Computed values

Q: What does r²SCAN+rVV10 give for one triplet O2 molecule in SiO<sub>2</sub> (amorphous, densified) (lowest-energy interstitial site of one cell, centre 2.79 Å from the nearest pristine host atom, shortest nonbonded contact O···O 2.75 Å) (remark: not checked against measurements; the glass is a bond-switching model; the search can miss sites where the gas takes an electron or reacts)?
A: The solution energy (from the free gas, negative if bound) is -0.25 eV and the zero-point correction to the solution energy is 0.03 eV.